r2SCAN+rVV10 gives NaTlB2Cl8 in R-3 a density-of-states mass of conduction electrons of 4.0 mₑ, an effective density of states in the conduction band at room temperature of 2e+20 per cm³, an energy separation to the next conduction band of 0.13 eV, an effective mass of holes of 6.1 mₑ, a valence-band density-of-states effective mass of 14 mₑ and an effective valence band density of states (300 K) of 1.3e+21 per cm³.

r2SCAN predicts that orthorhombic SnP₂ in Cmmm has an average Bader volume per Sn atom of 26.1 Å³ and an average Bader volume per P atom of 22.3 Å³.

r2SCAN gives trigonal AuAsTeO₆ in P-31c a mass density of 6.99 g/cm³.

r2SCAN+rVV10 gives hexagonal CaC₁₂ in P6/mmm a plasma frequency of 5.28 eV, a Fermi-surface rms average of vF of 7.40 ×10⁵ m/s, an interconnect figure of merit ρλ of 13.5 ×10⁻¹⁶ Ω m², an ωp,min of 2.49 eV, a maximum Drude plasma frequency of 6.22 eV and a resistivity–mean free path product along the best axis of 9.91 ×10⁻¹⁶ Ω m².

r2SCAN gives monoclinic AcGeF₇ in P2₁/m an energy separation between the two highest valence bands of 0.00 eV.

r2SCAN gives Mo2B3 in Cmcm a volume per atom of 9 A^3/atom.

r2SCAN gives tetragonal ordered LaGa₀.₅Al₃.₅ in P4mm a theoretical band gap of 0.0 eV.

r2SCAN gives monoclinic Li₄BiGaO₆ in C2 a hole effective mass at 3 degrees from the crystallographic c direction of 1.8 mₑ, a hole mass along the b-axis of 3.5 mₑ and a valence-band hole effective mass at an angle of 3° to the reciprocal axis a* of 4.0 mₑ.

r2SCAN predicts that rhombohedral Au₆In₂Si in R-3m has a 450 nm reflectance of 65 %, a 550 nm reflectance of 74 %, a 633 nm reflectance of 75 % and a 650 nm reflectance of 75 %.

r2SCAN predicts that W2Ga2Al7 in C2/m has a NN Ga–Al separation of 2.58 angstrom and a NN W–Al separation of 2.59 angstrom.

r2SCAN+rVV10 gives C4H8AgBF4S2 in P-1 a mass density of 2.43 g/cm³.

r2SCAN predicts that monoclinic Mn₂Zn₅ in C2/c has a log-log slope of magnetic moment versus volume of 0.58 and a bulk modulus (K) of 90.5 GPa.